Computed values

BaMnO2 [P3_121, no. 152] by r2SCAN+U → net magnetic moment μ 0.00 Bohr magnetons per atom
Nb2S5 [Pmma, no. 51] by r2SCAN+rVV10 → net magnetic moment μ 0.00 Bohr magnetons per atom
Nb3Fe3B [Fd-3m, no. 227] by r²SCAN → net magnetic moment μ 0.85 Bohr magnetons per atom
BaLaO2 [C2/m, no. 12] by r²SCAN → net magnetic moment μ 0.00 Bohr magnetons per atom
BaTi5GaN2 [P4/mmm, no. 123] by r²SCAN (remark: the magnetic order is undecided) → net magnetic moment μ 0.22 Bohr magnetons per atom
V3BrF7 [P4_2/mmc, no. 131] by r2SCAN+U → net magnetic moment μ 0.64 Bohr magnetons per atom
BiSbSe3 [R3m, no. 160] by r2SCAN+rVV10 → net magnetic moment μ 0.00 Bohr magnetons per atom
Ir2PdGe [Cmcm, no. 63] by r²SCAN → net magnetic moment μ 0.00 Bohr magnetons per atom